PET-OMat-S (machine-learned potential) gives Y3AuAl3Si2 (P-62m) (remark: without LO-TO splitting) a maximum zone-center phonon frequency (no LO-TO splitting) of 291 cm⁻¹.